Simulation summary

Calculations on hexagonal Pt$_5$Ba in P6/mmm with DFT-PBEsol yield a density of states N(E) averaged over approximately E$_F$ ± 0.2 eV of 0.644 states/eV per atom.
Calculations on orthorhombic Al$_5$Ni$_3$CoRu in Amm2 (uniaxial [010] strain of +3%, laterally clamped) with DFT (LDA) yield a magnetization M of 0.0 Bohr magnetons per atom.
Calculations on Cs2AgTiF6 in Fm-3m (on the lattice of Rb2AgTiF6) with DFT-PBE yield a mean nearest-neighbour (NN) spacing of 2.269 Å and an average distance from the Cs site to its 12 nearest neighbors of 3.155 Å.
With PET-OMat-S (machine-learned potential), we obtain for HfWCN in R3m a lowest optical phonon frequency at Γ (imaginary shown as negative) of 112.4 cm⁻¹.
With DFT (LDA), we obtain for rhombohedral SnZnN$_2$ in R3m (remark: doubtful: it includes the strain energy of another functional's geometry) an E$_{form}$ of -0.1 eV per atom.
With DFT-PBEsol, we obtain for monoclinic Sc$_2$GeSiO$_7$ in Cm a shortest Ge–X distance (X in the first shell) of 1.746 Å and a distance from Ge to its farthest first-shell neighbor of 1.756 Å.
Calculations on rhombohedral SnMn$_3$As in R$\bar{3}$m with DFT-PBE (remark: not the ground state) yield a magnetization M of 0.0 Bohr magnetons per atom.
With DFT (LDA), we obtain for AlGaIn2O6 in P-6m2 ((11-20) plane strained biaxially by +1%) a conduction-band effective mass of 0.23 mₑ.
With HSE06@PBE, we obtain for monoclinic ZnCdMg$_2$O$_4$ in C2 a calculated energy gap of 3.5 eV.
With DFT (r2SCAN), we obtain for Hf2ZrTiSi4 in Pm (+4.5% biaxial strain in the (001) plane) a V/N of 17 A^3/atom.
With DFT (LDA), we obtain for monoclinic SnSi$_5$C$_6$ in C2 (under biaxial strain of +0.8% in the (100) plane) a calculated lowest direct band-gap energy E$_{dir}$ of 1.482 eV.
With r2SCAN+D3(BJ), we obtain for trigonal BiGaO$_4$ in P3$_1$21 a calculated lowest direct band-gap energy E$_{dir}$ of 1.460 eV.
Calculations on hexagonal GaInBi$_2$O$_6$ in P$\bar{6}$m2 with DFT-PBEsol yield a directionally averaged hole effective mass (harmonic mean) of 1.321 mₑ.
Calculations on elpasolite BiNaCs$_2$F$_6$ with DFT-PBEsol yield a conduction-band effective mass of 1.53 mₑ.
With DFT-PBE, we obtain for Ni3GaSn in R-3m a V/N of 14 A^3/atom.
With DFT-PBEsol, we obtain for high quartz (SiO$_2$) (under biaxial strain of +1.6% in the (0001) plane) an energy difference ΔE with respect to the unstrained lattice of 2.962 meV/atom and an average in-plane normal stress (+ tensile, − compressive) of 2.274 GPa.